First-principles data

| Crystal | Space group | System | Functional | Average DOS within approximately ±0.2 eV of the Fermi level [states/eV per atom] | Mean carrier speed at the Fermi energy [10⁵ m/s] |
|---|---|---|---|---|---|
| NaCl-type yttrium monosulphide | - | (001) in-plane biaxial strain of +1.6% | LDA (VWN) | 0.450 | 8.746 |
| D022 VAl3 | I4/mmm | - | WC | 0.203 | 2.157 |